First-principles data

GeO$_2$ layer on the (001) surface of germanium, Ge atom (bonded to 4 O at 1.73 to 1.75 Å; 1.5 Å into the amorphous GeO2 from the interface) in a stack
functional: PBEsol ΔSCF on HSE06 geometries
remark: atoms' shifts narrowly missed their lab check; one small model of the interface; includes this model's interface dipole
ΔBE(Ge 2p) vs. the mean in the Ge interior: 1.80 eV
initial-state ΔBE(Ge 2p) vs. mean line in the Ge interior: 0.13 eV
Ge 2p binding-energy shift due to final-state effects (reference: average line inside the germanium): 1.67 eV

germanium (Ge), P$_\text{Ge}$–S$_\text{Ge}$ complex, at the measured lattice, charge +1, atom: Ge with 1 S at 2.37 Å and 3 Ge at 2.42 to 2.47 Å, 2.4 Å from the defect
functional: r2SCAN ΔSCF
remark: such values missed their lab check; one k-point can split like atoms by about 0.3 eV
Ge 2p BE shift vs. pristine crystal: 0.76 eV
initial-state term of ΔE$_B$(Ge 2p) (defective minus perfect crystal): 0.71 eV
screening contribution to the Ge 2p binding-energy shift with respect to the pristine crystal: 0.05 eV

pseudomorphic Si0.5Ge0.5 on Si(001), Ge atom (bonded to 1 Si at 2.41 Å and 2 Ge at 2.46 to 2.53 Å; 2.0 Å from the defect's centre; 4.8 Å into the Si0.5Ge0.5 from the interface) at a Ge vacancy (charge -1; spin moment 1 μB; 3.5 Å into the Si0.5Ge0.5 from the interface) in a stack
functional: HSE06 ΔSCF
remark: atoms' shifts narrowly missed their lab check; one small model of the interface; the mean of any spin-split line
Ge 2p CLS vs. the same atom with the defect absent: -0.75 eV